- ε-Al8Fe5, point defect Co_Al (11-fold site), substituted fraction x = 1/16: DFT-HSE06 density of states within about 0.4 eV of the Fermi level 0.292 states/eV per atom, spin polarisation near the Fermi level -24.29 %, net spin moment of the cell 22.04 μB, largest spin moment on one atom 2.842 μB